Simulation summary

The Ba-Sn pair (BaHf–SnHf) in monoclinic HfO2 (P2_1/c) (charge -1, spin 1/2, about C1 symmetry, nucleus: Hf with 8 O at 2.05 to 2.85 Å, 2.14 Å from the atom with the most spin) was studied in r²SCAN on HSE06 geometries, where its Voronoi spin population of the atom equals -0.007 electrons. Within r²SCAN on HSE06 geometries, F on O's site next to P on Si's site in HfSiO4 (I41/amd) (charge +1, spin 1/2, about Cs symmetry, nucleus: Hf with 7 O at 2.09 to 2.26 Å and 1 F at 2.22 Å, 3.52 Å from the atom with the most spin) (remark: this charge is never the stable one) is found to have a Voronoi spin population of the atom of 0.012 electrons. The Sc-Sc pair (ScSi–ScSi) in 4H-SiC (P6_3mc) (4H polytype, charge -1, spin 1/2, on the quasi-cubic site of Si and the quasi-cubic site of Si, about C1 symmetry, nucleus: Si with 4 C at 1.81 to 1.89 Å, 1.81 Å from the atom with the most spin, mean of 2 alike) was studied in r²SCAN on HSE06 geometries, where its Voronoi spin population of the atom equals -0.001 electrons. N on Ge's site next to a vacancy of Ge in diamond-cubic Ge (Fd-3m) (at the measured lattice, charge 0, spin 1/2, about Cs symmetry, nucleus: Ge with 4 Ge at 2.44 to 2.48 Å, 5.86 Å from the atom with the most spin, mean of 2 alike) was studied in DD-PBE0 on HSE06 geometries (remark: probably depends on the cell's size; sensitive to the k-mesh), where its Voronoi spin population of the atom equals 0.036 electrons. The C-Mg pair (CAl–MgAl) in alpha-Al2O3 (R-3c) (charge +2, spin 1, about C1 symmetry, nucleus: C with 3 O at 1.29 to 1.30 Å, part of the defect, 2.83 Å from the atom with the most spin) was studied in r²SCAN on HSE06 geometries, where its Voronoi spin population of the atom equals 0.001 electrons. Within r²SCAN on HSE06 geometries, Hf on Zr's site next to Ta on Zr's site in monoclinic ZrO2 (P21/c) (charge 0, spin 1/2, about C1 symmetry, nucleus: Zr with 7 O at 2.05 to 2.29 Å, 3.44 Å from the atom with the most spin) is found to have a Voronoi spin population of the atom of 0.017 electrons. Al on Ga's site next to Ca on Ga's site in wurtzite GaN (P63mc) (charge +1, spin 1, about C1 symmetry, nucleus: Ca with 4 N at 2.19 to 2.27 Å, part of the defect, 2.27 Å from the atom with the most spin) was studied in HSE06, where its Voronoi spin population of the atom equals 0.086 electrons, its site-projected net spin of s character (PAW sphere) equals 0.012 electrons, its spin-up minus spin-down p occupation in the atom's PAW sphere equals 0.020 electrons and its atomic d spin population ρ_d (PAW sphere) equals 0.058 electrons. Within HSE06, La on Zr's site next to interstitial H in ZrSiO4 (I41/amd) (charge +1, spin 1/2, about C1 symmetry, nucleus: Si with 4 O at 1.61 to 1.67 Å, 2.99 Å from the atom with the most spin) (remark: this charge is never the stable one) is found to have a Voronoi spin population of the atom of -0.005 electrons, a site-projected net spin of s character (PAW sphere) of -0.002 electrons and a spin-up minus spin-down p occupation in the atom's PAW sphere of -0.004 electrons. The Al-W pair (AlZr–WHf) in HfZrO4 (Pc) (polar orthorhombic phase, Hf and Zr in alternate (001) planes, charge -3, spin 1, about C1 symmetry, nucleus: Zr with 7 O at 2.04 to 2.29 Å, 3.44 Å from the atom with the most spin) was studied in r²SCAN on HSE06 geometries, where its Voronoi spin population of the atom equals 0.013 electrons. Fe on Ga's site next to Mg on Ga's site in β-Ga2O3 (C2/m) (charge -1, spin 5/2, on the Ga site with 6 O at a mean 2.00 Å and the Ga site with 6 O at a mean 2.00 Å, about C1 symmetry, nucleus: Fe with 6 O at 1.89 to 2.17 Å, part of the defect and with the most spin) was studied in HSE06, where its Voronoi spin population of the atom equals 4.297 electrons, its site-projected net spin of s character (PAW sphere) equals 0.012 electrons, its spin-up minus spin-down p occupation in the atom's PAW sphere equals 0.023 electrons and its atomic d spin population ρ_d (PAW sphere) equals 4.224 electrons. A Co dopant on a Si site (CoSi) in zincblende SiGe (an ordered alloy, charge 0, spin 1/2, about C3v symmetry, nucleus: Si with 4 Ge at 2.39 to 2.41 Å, 3.97 Å from the atom with the most spin, mean of 3 alike) was studied in PBEsol on HSE06 geometries (remark: another electronic state than HSE06's; may be spin-contaminated), where its Voronoi spin population of the atom equals 0.025 electrons. A Mn dopant on a Sn site (MnSn) in rutile SnO2 (charge -1, spin 2, about C2h symmetry, nucleus: Sn with 6 O at 2.06 to 2.10 Å, 3.66 Å from the atom with the most spin, mean of 2 alike) was studied in HSE06, where its Voronoi spin population of the atom equals 0.002 electrons, its site-projected net spin of s character (PAW sphere) equals 0.002 electrons and its spin-up minus spin-down p occupation in the atom's PAW sphere equals 0.001 electrons. The Ge-Si pair (GeLa–SiLa) in hexagonal La2O3 (charge -1, spin 1/2, about C1 symmetry, nucleus: La with 7 O at 2.36 to 2.80 Å, 3.41 Å from the atom with the most spin) was studied in HSE06 (remark: this charge is never the stable one), where its Voronoi spin population of the atom equals 0.028 electrons, its spin-up minus spin-down p occupation in the atom's PAW sphere equals 0.001 electrons, its atomic d spin population ρ_d (PAW sphere) equals 0.010 electrons and its f-projected spin magnetization within the atom's PAW sphere equals 0.004 electrons. Within HSE06, Re on Si's site in alpha-quartz SiO2 (P3221) (charge +2, spin 1/2, about C2 symmetry, nucleus: Si with 4 O at 1.58 to 1.73 Å, 3.28 Å from the atom with the most spin, mean of 2 alike) is found to have a Voronoi spin population of the atom of 0.003 electrons, a spin-up minus spin-down p occupation in the atom's PAW sphere of 0.001 electrons and an atomic d spin population ρ_d (PAW sphere) of 0.001 electrons. A Co dopant on an Al site (CoAl) in w-AlN (charge 0, spin 2, about Cs symmetry, nucleus: Al with 4 N at 1.89 to 1.90 Å, 3.11 Å from the atom with the most spin, mean of 2 alike) was studied in PBEsol on HSE06 geometries (remark: not a gapped ground state in this method), where its Voronoi spin population of the atom equals 0.014 electrons. The Te-Te pair (TeSi–TeSi) in diamond cubic Si (charge +1, spin 1/2, about C3v symmetry, nucleus: Te with 3 Si at 2.57 Å, part of the defect, 4.18 Å from the atom with the most spin) was studied in HSE06 (remark: probably depends on the cell's size), where its Voronoi spin population of the atom equals 0.015 electrons, its site-projected net spin of s character (PAW sphere) equals 0.003 electrons, its spin-up minus spin-down p occupation in the atom's PAW sphere equals 0.001 electrons and its atomic d spin population ρ_d (PAW sphere) equals 0.003 electrons. Se on N's site in beta-Si3N4 (P63/m) (charge +2, spin 1/2, on the N site with 3 Si at a mean 1.73 Å, about C3h symmetry, nucleus: Si with 4 N at 1.72 to 1.78 Å, 3.39 Å from the atom with the most spin, mean of 6 alike) was studied in DD-PBE0 on HSE06 geometries, where its Voronoi spin population of the atom equals 0.000 electrons. A Cu dopant on an Y site (CuY) in cubic Y2O3 (Ia-3) (charge 0, spin 1, on the Y site with 6 O at a mean 2.28 Å, about S6 symmetry, nucleus: Y with 6 O at 2.25 to 2.32 Å, 3.44 Å from the atom with the most spin, mean of 6 alike) was studied in r²SCAN on HSE06 geometries, where its Voronoi spin population of the atom equals -0.001 electrons. A Rh dopant on a Mg site (RhMg) in rocksalt MgO (charge -1, spin 1, about Oh symmetry, nucleus: Rh with 6 O at 2.28 Å, part of the defect and with the most spin) was studied in DD-PBE0 on HSE06 geometries, where its Voronoi spin population of the atom equals 1.668 electrons. The Ag-H pair (Ag_Zn–H_i) in wurtzite ZnO (P6_3mc) (charge +1, spin 1/2, about Cs symmetry, nucleus: Zn with 4 O at 1.94 to 2.01 Å, 3.03 Å from the atom with the most spin, mean of 2 alike) was studied in DD-PBE0 on HSE06 geometries (remark: sensitive to the k-mesh), where its Voronoi spin population of the atom equals 0.006 electrons. Within DD-PBE0 on HSE06 geometries, the O-vacancy pair (OP–VIn) in zincblende InP (F-43m) (charge -1, spin 1/2, about Cs symmetry, nucleus: P with 4 In at 2.56 to 2.58 Å, 4.06 Å from the atom with the most spin, mean of 2 alike) is found to have a Voronoi spin population of the atom of 0.044 electrons. Within r²SCAN on HSE06 geometries, the Al-Mg pair (AlC–MgC) in diamond (C) (charge +1, spin 1, about C3v symmetry, nucleus: C with 4 C at 1.49 to 1.55 Å, 1.49 Å from the atom with the most spin, mean of 3 alike) is found to have a Voronoi spin population of the atom of -0.003 electrons.